DFT results

compound	case	method	remark	result
amorphous phase of HfSiO$_4$	reaction Hf-O + NH3 → Hf-NH2 + H-O of one molecule with one Hf-O bond, transition-state structure, one representative bond of initial length 2.16 Å between the attacked Hf (bound to 7 O) and the departing O (bound to 3 Hf, at 90° and 147° to the bond)	r2SCAN+rVV10	a learned potential made the glass; other bonds change too; the attacked bond doesn't fully break	imaginary normal-mode frequency with the remainder of the glass matrix immobilized 339 cm^-1; leaving-group distance d(Hf–O_lg) at the attacked Hf 2.50 angstrom; Hf(attacked)–N(molecule) distance 2.32 angstrom; d(N_molecule–H_transferred) 1.69 angstrom; separation between the departing oxygen and the hydrogen being transferred 1.01 angstrom
bilayer of H-WSTe (Te-W-S from the bottom) on MoSe2 with its upper layer shifted 7/12 of the cell's long diagonal from AbA AcA stacking	sites lettered from the bottom, anions in capitals, strained to a common lattice, AbA BaB is at 1/3	r2SCAN+rVV10	not checked against measurements	relative energy with respect to AbA BaB stacking 34.72 meV per unit cell; interlayer separation measured between the facing planes of atoms 3.625 angstrom; electrostatic potential step Δφ across the slab (vacuum above minus below) -1314.9 mV
dissociative (e, 2e) ionization of an isolated (TaCl$_5$)2 cluster into TaCl$_5$⁺ and TaCl$_5$	-	B2GP-PLYP-D3(BJ)//ωB97X-D3(BJ)	not checked against measurements	thermodynamic energy threshold E$_{thr}$ at 0 K 11.26 eV
N vacancy with added F near the interface of Al2O3 on GaN(0001)	1.5 Å deep in GaN, interface 1, Ga-face (0001) GaN/Al$_2$O$_3$	HISS	one site in one model; shallow levels aren't counted	charge state with minimum formation energy at the GaN VBM 2 e; lowest-energy charge state with the Fermi level at the GaN CBM 0.00 e